Calculated properties

- perovskite CaTiO$_3$ with 4 Ca replaced by Bi and 4 Ti by Sc in a supercell of 8 formula units, disorder modeled by one SQS, zero external stress, Cc space group, a ≤ b ≤ c in pseudocubic notation: DFT-PBEsol (remark: the same calculation in r2SCAN+rVV10 missed its lab check; the perovskite cell's tilts and polarity may come from its cation order; the cell is polar, so this may be a frozen ferroelectric's response) soft-mode frequency (E ∥ a) 165 cm⁻¹, b-axis soft-mode frequency 165 cm⁻¹, soft-mode frequency ω$_s$ in the c direction 50 cm⁻¹, fractional soft-mode contribution to ε$_{ion}$ along a 0.09, soft-mode fraction of the ionic dielectric constant along b 0.09, soft-mode fraction of the ionic dielectric constant along c 0.20
- perovskite-type BaZrO$_3$ co-doped on the Zr sublattice with 1 Zn and 2 Ta per 8 formula units, most favorable arrangement found, cell and ions relaxed, space group P4/m, referred to pseudo-cubic axes a ≤ b ≤ c: DFT-PBEsol (remark: the same calculation in r2SCAN+rVV10 missed its lab check) soft-mode frequency (E ∥ a) 108 cm⁻¹, b-axis soft-mode frequency 70 cm⁻¹, soft-mode frequency ω$_s$ in the c direction 70 cm⁻¹, fractional soft-mode contribution to ε$_{ion}$ along a 0.31, soft-mode fraction of the ionic dielectric constant along b 0.22, soft-mode fraction of the ionic dielectric constant along c 0.22
- SrTiO$_3$/SrZrO$_3$ superlattice (perovskite structure, (110) orientation), alternating slabs 1 and 3 cation planes thick, cell and ions relaxed without stress, sp. gr. P21, pseudocubic axes ordered a ≤ b: r2SCAN+rVV10 (remark: this method missed its lab check; the cell is polar, so this may be a frozen ferroelectric's response; omits the quantum motion that keeps real SrTiO3 non-polar) soft-mode frequency (E ∥ a) 206 cm⁻¹, b-axis soft-mode frequency 141 cm⁻¹, soft-mode frequency ω$_s$ in the c direction 143 cm⁻¹, fractional soft-mode contribution to ε$_{ion}$ along a 0.34, soft-mode fraction of the ionic dielectric constant along b 0.13, soft-mode fraction of the ionic dielectric constant along c 0.11
- rock-salt CaO with 4 Ba for Ca in 16 formula units, one quasi-random cell, stress-free, space group P1, pseudocubic axes a ≤ b ≤ c: DFT-PBEsol (remark: the same calculation in r2SCAN+rVV10 missed its lab check) soft-mode frequency (E ∥ a) 141 cm⁻¹, b-axis soft-mode frequency 156 cm⁻¹, soft-mode frequency ω$_s$ in the c direction 141 cm⁻¹, fractional soft-mode contribution to ε$_{ion}$ along a 0.12, soft-mode fraction of the ionic dielectric constant along b 0.08, soft-mode fraction of the ionic dielectric constant along c 0.11